adsorbed Al(CH3)3 on Me-amd-precovered (2.5 nm⁻²) Rh(111), 1.57 nm² cell, Me-amd: N,N'-dimethylacetamidinate by rev-vdW-DF2 (remark: an adsorbed state may be short-lived) → shortest Al–Rh bond length between adsorbate and surface 2.42 Å, shortest C–Rh bond length between adsorbate and surface 2.17 Å, longest aluminum-carbon bond length in the adsorbate 2.31 Å